Calculated properties

DFT (LDA) predicts that BaSrRu2O6 (space group Amm2) has a density of states within about 0.2 eV of the Fermi level of 0.595 states/eV per atom.

PBE+rVV10L gives VNbO4 (space group Cmmm) a density of states within about 0.2 eV of the Fermi level of 0.543 states/eV per atom, a spin polarisation near the Fermi level of 82.16 % and a largest spin moment on one atom of 1.491 μB.